compound; case; theory; remark; solution energy per atom at the energetically most favourable site, relative to N2(g) [eV]
one additional N atom incorporated in an amorphous Ir45Ta55 matrix; one periodic cell, energetically preferred site, d(Ta) = 2.07, 2.08, 2.16, 2.21, 2.29, 2.42 Å, ZPE-uncorrected; r²SCAN; "not checked against measurements; a learned potential made the glass"; -2.13